{"compound": "(0 1 0)-oriented Au₄Ba₃ surface", "space_group": "Immm, orthorhombic", "system": "d_slab = 11.7 Å", "method": "DFT-LDA", "vacuum work function [eV]": 2.17}